First-principles data

Calculations on MgMo2O4 in Fd-3m with r2SCAN+U (remark: without LO-TO splitting) yield a highest phonon wavenumber at q = 0 (without LO–TO splitting) of 617 cm⁻¹.
Calculations on a (213̄1)-oriented surface of WC-type vanadium(III) nitride with DFT-r2SCAN yield a γ_surf of 3.51 J m-2.
Calculations on Mg₂K₂Si₂O₇ in P3̄1m, No. 162 with DFT-HSE06 yield a calculated min. direct gap of 7.08 eV.
With r2SCAN+rVV10, we obtain for γ-CuI in F-43m (gap: HSE06, wavelength: 589, thickness: 500) a calculated Kane energy at the minimum direct band gap of 5.02 eV.
Calculations on Tl₂SiSe₃ in P1̄, No. 2 with DFT-r2SCAN yield a bulk modulus K of 16 GPa.
With DFT-PBEsol, we obtain for HfSc₂N₂ in R3̄m, No. 166 an atomic volume of 13.9 Å³/atom.
Calculations on chalcopyrite AgInS2 in I-42d with DFT-r2SCAN yield a κL along the highest-κ direction at room temperature (r2SCAN, BTE) of 1.00 W m⁻¹ K⁻¹.
Calculations on rhombohedral calcium monouranate with DFT-HSE06 yield an atomic volume of 12.6 Å³/atom.